Computed values

| Crystal | Space group | Case | Method | Remark | Surface energy [J/m^2] |
|---|---|---|---|---|---|
| ordered Cd0.8Hg0.2S0.8Te0.2 (010) surface | #44 | 8.5 Å thick film | DFT-LDA | doubtful: it includes the strain energy of another functional's geometry | 0.45 |
| CoPt2Cu4 | Immm | (100) surface, 6.7 Å film | MACE-MPA-0 (machine-learned potential) | - | 1.67 |
| TiPt2 (010) surface | #71 | 9.4 Å thick film | HSE06 hybrid DFT | doubtful: it includes the strain energy of another functional's geometry | 2.74 |
| Y3IrPd2Al3 (10-10) surface | #189 | 18.1 Å thick film | DFT-LDA | doubtful: it includes the strain energy of another functional's geometry | 1.65 |
| Mg2YAu (010) surface | #63 | 15.2 Å thick film | r2SCAN meta-GGA | - | 1.03 |
| ordered Cd0.5Hg0.5S0.25Te0.75 (010) surface | #8 | 4.5 Å thick film | r²SCAN+D3(BJ) | doubtful: it includes the strain energy of another functional's geometry | 0.27 |
| NiGeP3 (010) surface | #9 | 10.6 Å thick film | r2SCAN meta-GGA | - | 0.79 |
| Cd3Hg2S5 | Imm2 | (100) surface, 8.3 Å film | DFT (PBEsol) | - | 0.34 |
| Ag4Cu | P4/nmm | (100) surface, 11.4 Å film | r²SCAN+D3(BJ) | - | 1.55 |
| MnCu3Al6 (11-20) surface | #156 | 8.2 Å thick film | r2SCAN meta-GGA | - | 1.29 |
| Sr2Au (001) surface | #58 | 4.5 Å thick film | optB88-vdW | doubtful: it includes the strain energy of another functional's geometry | 0.61 |
| Ti3V2N4 (001) surface | #12 | 6.2 Å thick film | HSE06 hybrid DFT | doubtful: it includes the strain energy of another functional's geometry | 2.48 |